formula	space group	functional	net spin moment [μB/atom]
ZrNb₂O₇	Pa3̄	HSE	0.00